DFT results

| Crystal | Functional | Remark | Ea,fwd (from the adjacent pre-TS minimum) [eV] | Reverse barrier from the local minimum just after the transition state [eV] |
|---|---|---|---|---|
| the reaction CH2OH* → CH2* + OH* on CoSi2(111) | non-spin-polarized r²SCAN+rVV10//rev-vdW-DF2 | the same calculation in rev-vdW-DF2 missed its lab check; these minima needn't be the lowest | 0.066 | 1.535 |
| cyclo[C(CHC)CHCHCHCH](ads) → CHCHCHCHCCHC(ads) on Rh(111) | non-spin-polarized r²SCAN+rVV10//rev-vdW-DF2 | the same calculation in rev-vdW-DF2 missed its lab check; these minima needn't be the lowest | 1.163 | 0.954 |
| reaction OH* → H* + O* on ε-TaN(10-11) | non-spin-polarized r²SCAN+rVV10//rev-vdW-DF2 in VASP | the same calculation in rev-vdW-DF2 missed its lab check; these minima needn't be the lowest | 0.738 | 0.830 |
| elementary step CCCCC* + * → CCCC* + C* on Ir(211) | non-spin-polarized r²SCAN+rVV10//rev-vdW-DF2 in VASP | the same calculation in rev-vdW-DF2 missed its lab check; these minima needn't be the lowest | 0.741 | 1.081 |